Simulation summary

a shorted capacitor of polar (Pca21) Hf0.5Zr0.5O2 (001) between Mo(110) electrodes, 8 cation planes thick, ordered alloy, bcc Mo strained to fit the film, abrupt single-domain model, polarization counted from cubic fluorite, with 1/2 O removed for each outermost cation at its top interface, polarized away from the top interface by TASK on r²SCAN+rVV10 geometries (remark: the same calculation in HSE06 missed its lab check) → electron injection barrier at the electrode from which the polarization points away 1.78 eV, Φn (P pointing toward the interface) 1.77 eV, EF − EV at the interface that the polarisation points away from 3.57 eV, φBp at the interface where P points from the film into the electrode 3.58 eV
Zn in place of one Ta atom in the top plane of the Ta(110) surface by RPBE on rescaled rev-vdW-DF2 geometries (remark: the same calculation in rev-vdW-DF2 missed its lab check on pure metals) → Zn_Ta defect formation energy with chemical potentials from solid Zn and solid Ta -0.31 eV, segregation energy relative to the equivalent site 4.6 Å below the surface (negative if this site is favored) -0.71 eV
amorphous mixed oxide of indium, gallium and zinc in the atomic proportions 10:1:1, O atom (neighbours In at 2.11 Å (which has 6 O), In at 2.12 Å (4 O), Zn at 2.13 Å (4 O), In at 2.28 Å (3 O); 3.35 Å from the defect) at an O vacancy (charge 0; the missing O was bonded to 3 In; nearest metals In at 1.3 Å, In at 1.9 Å, In at 2.5 Å, In at 3.6 Å and In at 3.6 Å), 1 eV line broadening, absolute energy scale set by the measured peak of ZnO by r²SCAN with half a core hole (remark: not checked against measurements; a learned potential made the glass; includes a lasting rearrangement of the glass) → absolute height of the 1st of 3 peaks in the oxygen K-edge absorption spectrum 1.13 Mb, X-ray absorption cross-section σ at the 2nd of 3 O K-edge peaks 0.90 Mb, peak absorption cross section σ_peak at the oxygen K edge (3rd peak out of 3) 0.42 Mb
monoclinic HfO2 (P21/c), vacancy of Hf, net spin 1 μB at charge -1 and 0 μB at charge -2, in a metastable form at charge -1 by DD-r²SCAN (remark: one charge is never the lowest (negative U); the host also self-traps holes; such barriers missed their lab check, and real ones can be far lower) → Marcus-theory energy barrier to hole capture, initial charge -2 0.10 eV